Simulation summary

tetragonal V₅Pt₄Ni(101) surface in P4/mmm, 7.9 Å thick film; r2SCAN meta-GGA; E_vac − EF 4.53 eV
RuNi5 in Pmmn, (010) surface, 15.0 Å film; r2SCAN+rVV10; E_vac − EF 4.62 eV